DFT results

| crystal | space group | system | method | remark | result | observed |
|---|---|---|---|---|---|---|
| w-aluminum nitride | - | hafnium–nitrogen defect pair (Hf_{Al}–N_{i}), defect charge of -2 | r²SCAN | such values missed their lab check, which had only other elements | Al 2p ΔBE (initial state, defective minus perfect crystal, 2-atom average at 2.2 Å from the defect center) -1.05 eV; Al 2p ΔBE (initial state, defective minus perfect crystal, 2-atom average at 2.3 Å from the defect center) -1.02 eV; initial-state shift in Al 2p core-electron binding energy (ΔCEBE) from its perfect-crystal value, for a single atom 3.0 Å from the defect center -1.15 eV; initial-state shift in Al 2p core-electron binding energy (ΔCEBE) from its perfect-crystal value, for a single atom 3.3 Å from the defect center -0.87 eV; initial-state shift in Al 2p core-electron binding energy (ΔCEBE) from its perfect-crystal value, for a single atom 3.5 Å from the defect center -1.45 eV; initial-state shift in Al 2p core-electron binding energy (ΔCEBE) from its perfect-crystal value, for a single atom 4.7 Å from the defect center -1.67 eV | - |
| hydroxylated wurtzite ZnO(0001) surface with 5.6 OH per nm² in bridge sites | - | C atom (in CH3Zn; bonded to 3 H and Zn) of the adsorbed product of the step O-H* + ZnMe2 → O-ZnMe* + CH4, surface coverage 0.92 nm⁻² | HSE06 ΔSCF on r²SCAN+rVV10 geometries | its lab check passed, but had no case like this; the slab has an unscreened polarization field; the slab's own field lowers the top's lines by roughly 0.2 eV against the substrate's; the product may have lower forms | C 1s binding energy (referenced to the vacuum level of the adsorbate-free surface, calibrated to one measured line) 287.14 eV | - |
| the aqueous cleavage of the Si-O bond of Si(OH)2-O in the ring Si(OH)2O(SiH2O)3 (a cluster model of SiO2) by H2PO4⁻ | - | 3 further explicit waters, etchant at 1 mol/L, associative path | r²SCAN-D4/SMD//B3LYP-D4 | this method missed its lab check | activation free energy at 25 °C (largest rise from the reactants or any earlier minimum) 64.9 kJ/mol; log10 of the Eyring rate constant per bond (s⁻¹) at 25 °C and 1 M etchant 1.4 | - |
| reaction Sc(N(CH3)2)2* + H* → Sc(N(CH3)2)* + HN(CH3)2* on Sc/Si-terminated ScSi(010) (axes c < a < b) | - | - | harmonic transition-state theory on optB88-vdW//rev-vdW-DF2 | the same calculation in rev-vdW-DF2 missed its lab check on barriers; the saddle is only one stage's, and another may be higher; a lower minimum lies just before the saddle; DFT didn't follow the whole path | lg(kf/s⁻¹) at 200 °C, site-normalised, unit coverages -3.7; lg(kf/s⁻¹) at 300 °C, site-normalised, unit coverages -0.5; lg(kf/s⁻¹) at 400 °C, site-normalised, unit coverages 1.8 | - |
| displacement of 3 H2O from aqueous [Ga(H2O)6]³⁺ by one C4H13N3 to form [Ga(C4H13N3)(H2O)3]³⁺ | - | ligand, in any protonation state: diethylenetriamine | r²SCAN-D4/SMD//B3LYP-D4 with no outer waters | the same calculation in ωB97M-V/SMD missed its lab check; the method's mean absolute error on like measurements is 10.1 log units | log stability constant (log₁₀ K) at 25 °C 26.9 | - |
| (-111)-oriented monoclinic HfO2 after surface hydroxylation (2.3 × 10¹⁴ terminal and 2.3 × 10¹⁴ bridging OH groups/cm²) | - | surface O atom (bonded to 3 Hf, and to Sn of the adsorbate; 1.3 Å below the adsorbate-free surface's top heavy atom) beside the adsorbed product of the step O-Sn(NMe2)3* + H2O → O-Sn(NMe2)2(OH)* + HNMe2 (earlier: Sn(NMe2)4 binds at O-H and loses NMe2 as HNMe2), surface coverage 0.76 nm⁻² | HSE06 ΔSCF on r²SCAN+rVV10 geometries | its lab check passed, but had no case like this; the product may have lower forms | O 1s binding energy (referenced to the vacuum level of the adsorbate-free surface, calibrated to one measured line) 535.14 eV; ΔBE(O 1s) vs. the substrate peak -0.05 eV | - |
| surface step SiH3CH3* → CH3* + SiH3* on Si-terminated tetragonal MoSi2(112) with a preadsorbed Br coverage of 6.5 nm⁻² | - | periodic surface cell of 1.24 square nanometres | harmonic transition-state theory on RPBE//rev-vdW-DF2 | the surface itself rearranges; the layer has a lower arrangement that the search missed; the layer rearranges into a higher form than its reference, and a lower one may exist; the reactant is unbound in this method, so this means little | log10 k_fwd (s⁻¹) at 200 °C -25.1; log10 k_fwd (s⁻¹) at 300 °C -18.9; log10 k_fwd (s⁻¹) at 400 °C -14.5 | - |
| ordered Hf0.5Zr0.5O2 | No. 7 | lanthanum–tungsten defect pair (La_{Zr}–W_{Hf}), polar orthorhombic phase, Hf and Zr in alternate (001) planes, charge -3, spin 1, about C1 symmetry, nucleus: Hf with 7 O at 2.06 to 2.24 Å, 3.34 Å from the atom with the most spin | HSE06 | - | ∫(ρ↑ − ρ↓) dV over the atom's Voronoi cell 0.017 electrons; d-orbital spin population in the atom's PAW sphere 0.011 electrons | - |
| non-crystalline In–Ga–Zn oxide with [In]:[Ga]:[Zn] = 3:2:1 | - | O atom (bonded to 3 In and 1 Zn; 3.34 Å from the defect) at an O vacancy holding one H (charge -1; as H on metal; the missing O was bonded to 4 In; nearest metals In at 1.9 Å, In at 2.1 Å, In at 2.4 Å, In at 2.9 Å and Ga at 3.5 Å) | r²SCAN | not checked against measurements; a learned potential made the glass; it may ionize in a larger cell; metals trap two of the electrons, and in HSE06 such forms are almost never as stable as charge +1; without the cell's charged background, about 0.2 eV higher per unit of positive charge; with the core hole its sign may differ | initial-state O 1s core-level shift (CLS) from the mean O binding energy in the defect-free film 0.21 eV; O 1s binding energy shift in the initial-state approximation, relative to the same atom without the defect -0.05 eV | - |
| a-InGaO (In:Ga = 1:5) | - | Ga atom (bonded to 4 O; to 5 O without the defect; 3.80 Å from the defect) at interstitial H (charge -1; as a hydroxyl; nearest metals Ga at 2.6 Å, Ga at 2.7 Å, Ga at 2.8 Å, Ga at 2.9 Å and Ga at 3.0 Å) | r²SCAN | not checked against measurements; a learned potential made the glass; metals trap two of the electrons, and in HSE06 such forms are almost never as stable as charge +1; includes a lasting rearrangement of the glass; without the cell's charged background, about 0.2 eV higher per unit of positive charge; with the core hole its sign may differ | initial-state Ga 1s core-level shift (CLS) from the mean Ga binding energy in the defect-free film 0.47 eV; Ga 1s binding energy shift in the initial-state approximation, relative to the same atom without the defect 0.00 eV | - |
| hexagonal Sc (scandium) | No. 194 | (0001) slab, slab t = 15.6 Å, (1×1) relaxed, layer spacing at cut d = 2.59 Å | r²SCAN | a lower, probably false magnetic state was set aside | work function φ 3.56 eV | Sc (phase not stated): work function = 3.5 eV (polycrystal, preferred literature value) |
| a-InGaO (In:Ga = 2:1) | - | In atom (bonded to 6 O at 2.14 to 2.32 Å), quenched sample no. 7, free of defects | LAK on r²SCAN geometries | such values missed their lab check, which had only other elements; a learned potential made the glass; the sign means little, as η is near 1 | quadrupole coupling constant C_Q of ¹¹⁵In 133 MHz | - |
| monoclinic gallium(III) oxide | - | carbon–nitrogen defect pair (C_{O}–N_{O}), charge +1, at a 3-fold site of O, C1 symmetry, local vibrational mode: the 2nd highest of 2 | r²SCAN | may lie within the host's longitudinal optical band | fraction of the mode's kinetic energy localized on the defect's C atom 0.69; fraction of the mode's kinetic energy localized on the defect's N atom 0.22; fractional contribution to the mode kinetic energy from a Ga neighbour 1.96 Å away from the C of the defect 0.03 | - |
| β-Si3N4(0001) with 6.0 F per nm² and 6.0 NH per nm² | - | recoil ejection of NH from the surface, kick 25° from the outward normal at a random open azimuth to the group NH as a whole, which has 2 N-Si bonds to the surface and whose N lies 1.32 Å below the highest atom, 1.50 nm² cell at 0 K | r²SCAN | - | mean d_N-Si to the surface prior to the kick 1.70 Å; d_N–H (intragroup, before kick) 1.02 Å; initial net Bader charge of the group -1.51 e; net Bader charge of the kicked nitrogen atom prior to recoil -1.98 e; average Bader charge on the bonded Si neighbours prior to recoil 3.10 e | - |
| bare Ag(111) substrate | - | ordered monolayer of the phosphonic acid C11H25O3P (R-PO(OH)2 → RPO3H* + ½ H2, R = undecyl), molecules packed at 3.97 per nm², 2 to a cell | rev-vdW-DF2 | - | count of tail torsion angles in the gauche state 0 per cell; average number of bonds to the surface 3 per molecule; bond length ⟨r(O_mol–Ag_surf)⟩ 2.38 Å | - |
| chlorine substituting for oxygen in amorphous InGaZnO4 generated with a cooling rate of 270 K/ps | - | - | HSE06 (relaxed in HSE06) | a learned potential made the glass; not checked against measurements | standard deviation over sites of the Fermi level, counted upwards from the conduction band minimum, at which the ion takes two electrons and parts into a neutral O vacancy and a distant ion (charge +1) 0.39 eV | - |
| monoclinic cobalt monogermanide | - | single-crystalline, (100) top surface, in-plane current with I ⟂ [010], specularity parameter p = 0 at all surfaces | r²SCAN + a Boltzmann size-effect model | not checked against measurements; its bulk resistivity comes from a calculation that missed its lab check | electrical resistivity at T = 295 K for a square cross-section interconnect line with 5 nm width 71.2 μΩ cm; electrical resistivity at T = 295 K for a square cross-section interconnect line with 10 nm width 55.4 μΩ cm; electrical resistivity at T = 295 K for a square cross-section interconnect line with 20 nm width 46.3 μΩ cm | - |
| non-crystalline In–Ga–Zn oxide with [In]:[Ga]:[Zn] = 1:2:1 | - | In atom (neighbours O at 2.05, 2.07, 2.07 and 2.14 Å; nearest metal Zn at 3.00 Å; 3.61 Å from the defect) at an O vacancy holding one H (charge 0; as H on metal; the missing O was bonded to 1 In and 2 Ga; nearest metals Ga at 1.8 Å, Ga at 2.3 Å, Ga at 3.1 Å, In at 3.4 Å and Ga at 3.5 Å) | LAK on r²SCAN geometries | a learned potential made the glass; this form is never the stable one in HSE06 | atomic s spin population ρs in the PAW sphere 0.001 electrons; p spin population ρp inside the atom's PAW sphere 0.000 electrons; d-projected spin population within the atomic PAW sphere 0.000 electrons | - |
| interfacial diffusion of Si at the W(110)/TiN(111) coincidence interface with N-terminated TiN | - | near-coincidence 14:13 cell, rotated through 0.8°, TiN layer under 0.8% and -2.2% in-plane strain | r²SCAN | this method missed its lab check; an idealized interface | Si_W–V_W pair migration barrier along [-111] 2.84 eV; Si_W–V_W pair migration barrier along [1-12] 2.84 eV | - |
| rhombohedral LAO | - | lithium-for-lanthanum substitution | r²SCAN with HSE06 band edges | a further charge may be stable | highest stable defect charge state 0.00 e; lowest charge state that is stable -2 e | - |
| hydroxylated monoclinic ZrO2(-111), with 4.5 bridging OH per nm² | - | C atom (in CH3AlCl; bonded to 3 H and Al) of the adsorbed product of the step O-H* + AlMe2Cl → O-AlMeCl* + CH4, coverage 0.75 per nm² | PBEsol ΔSCF on r²SCAN+rVV10 geometries | not checked against measurements; the product may have lower forms | C 1s XPS chemical shift vs. gas-phase Al(CH3)2Cl (its C bonded to 3 H and Al) -1.71 eV | - |
| clean C54-TiSi2(001) slab | - | N atom (bonded to 2 C and Ta; N-C 1.43 to 1.45 Å, N-Ta 2.04 Å; one of 4 alike) of intact adsorbed Ta(NMe2)5, surface coverage 0.64 nm⁻² | PBEsol ΔSCF on r²SCAN+rVV10 geometries | its lab check passed, but had no case like this; the thin slab distorts; the surface is metastable, as it has a lower form; at best metastable, as a reacted form is lower; the hole is probably overscreened in this small cell | N 1s core-level binding energy relative to EF (calibrated against one experimental peak) 398.62 eV | - |
| wurtzite InN | P63mc | Hf on In's site, charge +1, no free-carrier scattering, 1e20 defects/cm³, averaged over directions | PBEsol (partly with r²SCAN force constants) + T-matrix and Boltzmann transport | the same calculation in r2SCAN missed its lab check on dopants that give free carriers; the defect's scattering is probably a little low; the host's gap nearly or wholly closes in this functional | phononic thermal conductivity kph at 200 K 137 W/m·K; phononic thermal conductivity kph at 400 K 64.6 W/m·K; phononic thermal conductivity kph at 600 K 40.7 W/m·K | - |
| Al(C2H5)3* → Al(C2H5)2* + C2H5* on Al-terminated Al3Ti(110) with 2.9 N(CH3)2 nm⁻² preadsorbed | - | periodic surface cell of 1.4 square nanometres | harmonic transition-state theory on r²SCAN+rVV10//rev-vdW-DF2 | the same calculation in rev-vdW-DF2 missed its lab check on clean surfaces' barriers; it may split as it lands; may be too fast, as any rise to the separated fragments isn't counted | log10 k_fwd (s⁻¹) at 200 °C 8.0; log10 k_fwd (s⁻¹) at 300 °C 8.6; log10 k_fwd (s⁻¹) at 400 °C 8.9 | - |